Simulation summary

## (10-10)-oriented ZrNb2CN2 surface in P-3m1, #164, 10.9 Å thick
LDA results
remark: doubtful: it includes the strain energy of another functional's geometry
surface energy: 2.7 J/m^2

## (001)-oriented Co3PtNi2 surface in I41/amd, #141, 5.3 Å thick
GGA-PBEsol results
surface energy: 2.9 J/m^2

## (311)-oriented PtCu3 surface in Pm-3m, #221, 4.4 Å thick
r²SCAN results
surface energy: 1.9 J/m^2

## RbMo3Se3 in P63/m, (0001) surface, 4.5 Å film
r²SCAN results
surface energy: 0.9 J/m^2

## Hf4TiN5 in I4/m, (001) surface, 4.5 Å film
GGA-PBEsol results
surface energy: 1.7 J/m^2

## (111)-oriented fluorite-type AuGa2 surface, 14.0 Å thick
WC results
remark: doubtful: it includes the strain energy of another functional's geometry
surface energy: 0.8 J/m^2

## (001)-oriented AgAuTe surface in C2/m, #12, 5.6 Å thick
HSE results
remark: doubtful: it includes the strain energy of another functional's geometry
surface energy: 0.2 J/m^2

## (110)-oriented MgWRh2 surface in P4/mmm, #123, 6.1 Å thick
MS-PBEl results
remark: doubtful: it includes the strain energy of another functional's geometry
surface energy: 2.2 J/m^2